Relaxed structures from a DFT study of Ni at the Σ3 (112)[1-10] symmetric tilt grain boundary in fcc Rh

They can include metastable forms and reference structures, such as a clean host or a free molecule. Learned potentials proposed many of the starting structures, and made any amorphous part.

A bicrystal and its third vector (NiRh127, net moment 1.5 μB), relaxed in r2SCAN:
128
Lattice="5.3749 6.5829 -0.0046 -5.3749 6.5829 -0.0047 0.0001 -0.0178 25.2052" pbc="T T T"
Rh 0.67 1.58 0.534
Rh -2.017 8.16 0.533
Rh 0.671 8.162 0.534
Rh 3.358 8.162 0.535
Rh 2.015 6.033 1.348
Rh -3.361 6.032 1.352
Rh -0.673 6.032 1.352
Rh 4.702 6.033 1.352
Rh -2.017 3.81 1.976
Rh 0.671 3.81 1.972
Rh -2.017 10.393 1.969
Rh 0.67 10.393 1.972
Rh -0.673 1.641 2.82
Rh -3.36 8.222 2.81
Rh -0.673 8.222 2.814
Rh 2.014 8.224 2.816
Rh -4.705 6.021 3.65
Rh -2.017 6.018 3.65
Rh 0.671 6.021 3.645
Rh 3.358 6.019 3.65
Rh -0.67 3.831 4.344
Rh 2.015 3.829 4.332
Rh -0.673 10.412 4.332
Rh 2.012 10.414 4.339
Rh 0.671 1.643 5.147
Rh -2.017 8.226 5.149
Rh 0.671 8.226 5.147
Rh 3.358 8.226 5.148
Rh -3.361 6.035 5.959
Rh -0.672 6.035 5.959
Rh 2.015 6.033 5.956
Rh 4.702 6.033 5.961
Rh -2.017 3.836 6.668
Rh 0.674 3.83 6.663
Rh -2.017 10.412 6.665
Rh 0.668 10.413 6.663
Rh -0.673 1.636 7.472
Rh -3.359 8.221 7.463
Rh -0.675 8.221 7.468
Rh 2.014 8.219 7.468
Rh -4.706 6.032 8.294
Rh -2.017 6.038 8.292
Rh 0.672 6.032 8.289
Rh 3.358 6.024 8.292
Rh -0.673 3.846 8.966
Rh 2.018 3.836 8.986
Rh -0.677 10.419 8.986
Rh 2.014 10.429 8.962
Rh 0.672 1.637 9.802
Rh -2.017 8.236 9.798
Rh 0.669 8.22 9.802
Rh 3.358 8.218 9.797
Rh 2.025 6.039 10.643
Rh 4.691 6.039 10.648
Rh -3.358 6.071 10.665
Rh -0.675 6.071 10.665
Rh 0.659 3.828 11.247
Ni -2.017 10.434 11.223
Rh 0.683 10.41 11.247
Rh -2.017 3.831 11.256
Rh -0.674 1.703 12.078
Rh -3.349 8.344 12.061
Rh -0.684 8.344 12.066
Rh 2.016 8.286 12.074
Rh 2.034 4.943 13.107
Rh -3.364 4.965 13.139
Rh -0.669 4.965 13.139
Rh -0.692 11.526 13.107
Rh -4.699 7.09 13.915
Rh -2.017 7.099 13.917
Rh 0.666 7.09 13.919
Rh 3.358 7.078 13.925
Rh -0.674 2.73 14.571
Rh 2.013 2.724 14.575
Rh -0.671 9.307 14.575
Rh 2.016 9.313 14.567
Rh -2.016 4.901 15.41
Rh 0.674 4.897 15.401
Rh 3.358 4.895 15.401
Rh 0.668 11.48 15.401
Rh -3.36 7.099 16.223
Rh -0.673 7.099 16.228
Rh 2.013 7.098 16.222
Rh 4.704 7.098 16.222
Rh -2.016 2.706 16.928
Rh 0.671 2.705 16.925
Rh -2.016 9.289 16.928
Rh 0.671 9.288 16.925
Rh -3.362 4.894 17.737
Rh -0.671 4.894 17.737
Rh 2.015 4.894 17.735
Rh -0.674 11.477 17.735
Rh -4.705 7.088 18.533
Rh -2.017 7.087 18.54
Rh 0.672 7.088 18.538
Rh 3.358 7.088 18.536
Rh -0.673 2.708 19.257
Rh 2.014 2.708 19.254
Rh -0.672 9.291 19.254
Rh 2.015 9.291 19.253
Rh -2.017 4.901 20.059
Rh 0.671 4.902 20.056
Rh 3.358 4.903 20.061
Rh 0.671 11.485 20.056
Rh -3.36 7.088 20.864
Rh -0.673 7.088 20.869
Rh 2.014 7.088 20.868
Rh 4.703 7.088 20.868
Rh -2.017 2.695 21.567
Rh 0.671 2.695 21.562
Rh -2.017 9.278 21.561
Rh 0.671 9.278 21.562
Rh -3.361 4.898 22.394
Rh -0.672 4.898 22.394
Rh 2.015 4.899 22.39
Rh -0.673 11.482 22.39
Rh -4.704 7.068 23.227
Rh -2.017 7.067 23.233
Rh 0.671 7.068 23.232
Rh 3.358 7.068 23.234
Rh -0.673 2.707 23.864
Rh 2.015 2.707 23.859
Rh -0.673 9.29 23.859
Rh 2.015 9.29 23.86
Rh -2.017 4.838 24.675
Rh 0.671 4.837 24.67
Rh 3.358 4.837 24.675
Rh 0.671 11.42 24.67

A bicrystal and its third vector (NiRh63, net moment 2.4 μB), relaxed in r2SCAN:
64
Lattice="5.3749 0 -0.0001 2.6874 6.5829 -0.0089 -0.0004 -0.0338 25.1708" pbc="T T T"
Rh 0.672 1.579 0.536
Rh 3.36 1.581 0.537
Rh 4.703 6.035 1.351
Rh 7.391 6.035 1.351
Rh 3.36 3.813 1.975
Rh 6.047 3.813 1.971
Rh 2.016 1.643 2.817
Rh 4.704 1.643 2.817
Rh 3.36 6.025 3.648
Rh 6.047 6.021 3.645
Rh 2.019 3.833 4.338
Rh 4.701 3.833 4.338
Rh 3.36 1.646 5.147
Rh 6.047 1.648 5.151
Rh 4.704 6.038 5.959
Rh 7.39 6.038 5.959
Rh 3.36 3.84 6.666
Rh 6.047 3.836 6.659
Rh 2.015 1.643 7.468
Rh 4.704 1.643 7.468
Rh 3.36 6.038 8.297
Rh 6.047 6.032 8.292
Rh 2.008 3.845 8.978
Rh 4.712 3.845 8.978
Rh 6.047 1.648 9.799
Rh 3.36 1.651 9.798
Rh 4.715 6.062 10.654
Rh 7.381 6.062 10.655
Rh 3.36 3.833 11.225
Ni 6.047 3.852 11.214
Rh 2.004 1.765 12.056
Rh 4.714 1.765 12.056
Rh 4.719 4.927 13.091
Rh 7.374 4.927 13.09
Rh 0.672 0.481 13.879
Rh 3.359 0.484 13.878
Rh 2.013 2.702 14.554
Rh 4.705 2.702 14.554
Rh 3.359 4.875 15.369
Rh 6.047 4.873 15.369
Rh 2.017 0.489 16.188
Rh 4.702 0.489 16.188
Rh 3.359 2.68 16.897
Rh 6.047 2.68 16.9
Rh 2.017 4.869 17.702
Rh 4.701 4.869 17.702
Rh 0.672 0.48 18.505
Rh 3.359 0.48 18.504
Rh 2.015 2.683 19.224
Rh 4.703 2.683 19.224
Rh 3.359 4.877 20.023
Rh 6.047 4.877 20.024
Rh 2.016 0.479 20.836
Rh 4.702 0.479 20.836
Rh 3.359 2.67 21.532
Rh 6.047 2.67 21.533
Rh 2.016 4.872 22.358
Rh 4.702 4.872 22.358
Rh 0.672 0.46 23.2
Rh 3.36 0.459 23.199
Rh 2.015 2.68 23.829
Rh 4.703 2.68 23.829
Rh 3.359 4.81 24.638
Rh 6.046 4.811 24.638
